{"compound": "Ga4PSb3", "space_group": "P-43m", "system": "on the lattice of In4Sb3P", "method": "r²SCAN", "lowest optical-branch frequency at the BZ center (negative for an imaginary mode) [cm⁻¹]": 71.99}
{"compound": "indium(II) selenide (InSe)", "system": "freestanding sheet", "method": "GGA-PBE", "lowest optical-branch frequency at the BZ center (negative for an imaginary mode) [cm⁻¹]": 36.73}